Calculated properties

r²SCAN run on Ca₃La₂Rh₂ in C2/m finished: mean Bader basin volume (Ca) = 20.9 Å³, mean Bader basin volume (La) = 34.5 Å³, mean Bader basin volume (Rh) = 40.6 Å³
HSE run on Tl3Cd2NiF9 in P-3m1 finished: calculated least direct gap = 4.88 eV, calculated band gap with spin-orbit coupling = 4.73 eV
r²SCAN run on TiNb₄Rh₅ in P4/mmm finished: electrons per atom (filled shells, Ti 3d) = 2.8, band centre from the Fermi level (filled shells, Ti 3d) = -2.93 eV, electrons per atom (filled shells, Nb 4d) = 4.1, band centre from the Fermi level (filled shells, Nb 4d) = -2.43 eV, electrons per atom (filled shells, Rh 4d) = 8.2, band centre from the Fermi level (filled shells, Rh 4d) = -3.13 eV
r²SCAN run on Sc₃RhIn₂GaGe₂ in Amm2 finished: resistivity times mean free path along worst axis = 33.0 ×10⁻¹⁶ Ω m²
r2SCAN+rVV10 run on MnSn₃Te₄ in Cmmm finished: states at the Fermi level per eV per atom of its element (Mn 3d) = 0.002, states at the Fermi level per eV per atom of its element (Sn 5s) = 0.001, states at the Fermi level per eV per atom of its element (Sn 5p) = 0.007, states at the Fermi level per eV per atom of its element (Te 5s) = 0.00, states at the Fermi level per eV per atom of its element (Te 5p) = 0.001
r2SCAN+rVV10 run on C₁₀H₁₀Br₂CdN₂S₂ in Fdd2 finished: electron density of states mass = 4.6 m_e, effective density of conduction states at 300 K = 2.5e+20 per cm³, distance to the next conduction band = 0.00 eV, hole mass = 3.1 m_e, hole density of states mass = 5.3 m_e, effective density of valence states at 300 K = 3e+20 per cm³
r²SCAN run on La₂PtAl in Amm2 finished: elastic constant (C11) = 87.3 GPa, elastic constant (C12) = 44.5 GPa, elastic constant (C13) = 54.9 GPa, elastic constant (C22) = 77.0 GPa, elastic constant (C23) = 56.8 GPa, elastic constant (C33) = 103 GPa
r2SCAN shifted to the HSE06 gap + SOC run on Cs2TlYBr6 in P21/c finished: refractive index at long wavelengths = 1.83, electronic permittivity = 3.34, refractive index at 589 nm = 1.88, birefringence at long wavelengths = 0.019, birefringence at 589 nm = 0.021, Abbe number = 22
r²SCAN run on Cr₂IrB₂ in Pnnm finished: mean Bader basin volume (Cr) = 9.0 Å³, mean Bader basin volume (Ir) = 17.3 Å³, mean Bader basin volume (B) = 7.8 Å³
r²SCAN run on ScCrN₂ in R-3m finished: quadrupole coupling size (Cr) = 1.57 MHz, highest NQR line (Cr) = 0.864 MHz, field gradient Vzz (N) = -0.38 ×10²¹ V/m², field gradient's asymmetry (N) = 0.13, quadrupole coupling size (N) = 0.188 MHz, highest NQR line (N) = 0.148 MHz
HSE run on TlTc(SO4)2 in R-3 finished: calculated band gap = 2.4 eV
r²SCAN run on YHfRu₂ in P4/mmm finished: bulk modulus = 158 GPa
r2SCAN+rVV10 run on Li₄Sc₃NpTe₈ in R-3m finished: band centre from the valence band top (filled shells, Te 5s) = -11.17 eV, electrons per atom (filled shells, Te 5p) = 4.8, band centre from the valence band top (filled shells, Te 5p) = -2.79 eV
r²SCAN run on HfNbAs₂Te₂ in Imm2 finished: mean interband ε2 from 800 to 2500 nm = 9.9
r²SCAN run on Mg₈Pd₂Bi in C2/m finished: width of hyperbolic range = 0.00 eV, mean interband ε2 from 800 to 2500 nm = 45
HSE06 + SOC run on cubic BaBiO₃ in Fm-3m finished: mean electron mass = 0.20 electron masses